A gain peak (mostly the umbrella of CH3 bonded to Si) in the infrared difference spectrum (after less before, reacting groups only, field normal to the surface, 20 cm-1 line width) of the step SiH3CH3(g) → SiH2CH3* + H* (at neighbouring atoms of two dimers in one row (bare Si and bare Ge)) on clean Si(001)-2×1 (2.4 nm² cell) was studied in r2SCAN+rVV10 (remark: the product may have lower forms), where its harmonic wavenumber equals 1258 cm-1.
The band of the bend of OH bonded to Si (the lower in wavenumber of 2 such; one mode per cell) at the reacting site after the step O-HfCl3* + H2O → O-HfCl2(OH)* + HCl (earlier: HfCl4 binds at O-H and loses Cl as HCl) on hydroxylated α-cristobalite SiO₂(101) (single silanols, 4.9 OH/nm²) (supercell cross-section 1.6 nm²) was studied in DFT (PBEsol) (remark: such values missed their lab check in r2SCAN+rVV10; the product may have lower forms; less sure, as it couples to atoms that were held), where its harmonic wavenumber equals 867 cm-1.